{"formula": "rhombohedral AlGa2InSb4", "sg": "R3m", "xc": "GGA-PBEsol", "mean atomic volume [A^3/atom]": 30.2}
{"formula": "2H-SiC", "sg": "P63mc", "case": "started as wurtzite", "experimental value": "band gap = 3.2 eV (2H)", "xc": "GGA-PBEsol", "calculated energy band gap [eV]": 2.12}
{"formula": "tetragonal Ni2Pt3Co2Ru", "sg": "P4mm", "xc": "RPBE", "E_form [eV/atom]": -0.04}
{"formula": "tetragonal VInSrO4", "sg": "I4mm", "case": "external pressure of 7.5 GPa", "xc": "SCAN", "remark": "doubtful: the cells may be in different spin or electronic states, so their differences needn't come from the stated change", "net spin moment [μB/atom]": 0.21}